Simulation summary

| Compound | Case | Method | Remark | Segregation energy (segregated site minus most favorable site in bulk CoSi2) [eV] |
|---|---|---|---|---|
| asymmetric Σ17 61.9° (1 -5 5)/(-7 -1 1) GB in fluorite-type CoSi2 with interstitial C | 107 sites prescreened with a machine-learned potential, this one at rank 3 from the most stable, 0.99 solute atoms per square nanometre | DFT (r2SCAN) | not checked against measurements; may depend on the cell's size | -0.50 |